{"formula": "intermediate species in Mo–O bond rupture via HBr attack on MoO2(OH)-OMoO2OH (a molecular model of MoO3) in aqueous medium", "case": "3 further explicit waters, etchant at 1 mol/L, its parts already together, a path on which the metal first binds the new group; at this point: with the bond whole and a new group other than water on the metal", "xc": "ωB97M-V/SMD//B3LYP-D4", "Mo-O WBO (bond to leaving group)": 0.64}